DFT results

According to PBEsol, Ag8Co (I4/mmm, #139) (remark: not the ground state) has a volume of 16.1 Å³ per atom.